[spin-polarised G0W0 from r2SCAN] Ba2MnTeO6 (space group Fm-3m): lowest empty d level relative to the conduction band minimum (G0W0 on top of r²SCAN) = 3.13 eV